Computed values

With r2SCAN+rVV10, we obtain for an O atom (in CH3O; bonded to C, and to Ti of the surface; accepting an H bond from O) of the adsorbed product of the step OH* + MeOH → OMe* + H2O on hydroxylated anatase TiO2(001), with 4.7 terminal OH per nm² (coverage 0.78 per nm²) (remark: the real surface's full reconstruction is left out; the product may have lower forms) a bond length O-C of 1.43 Å, a bond length O-Ti (to the surface) of 1.83 Å, a hydrogen-bond length from H to its acceptor (accepted from O) of 1.59 Å and a height above the adsorbate-free surface's top heavy atom of 0.0 Å.
Calculations on an O atom (bonded to C and Al, and to W of the surface) of intact adsorbed AlMe2(OiPr) on pristine tungsten (110) substrate (adsorption density 0.88 nm⁻²) with r2SCAN+rVV10 (remark: at best metastable, as a reacted form is lower) yield a bond length O-C of 1.45 Å, a bond length O-Al of 1.84 Å, a bond length O-W (to the surface) of 2.08 Å and a height above the adsorbate-free surface's top heavy atom of 2.2 Å.
Calculations on substitutional oxygen complexed with substitutional tin (OC–SnC) in carbon (C) (Fd-3m) (-2 charge state, slightly distorted from Cs to C1 symmetry) with PBEsol at r2SCAN's lattice yield a bond length O-C (at the defect) of 1.273 Å.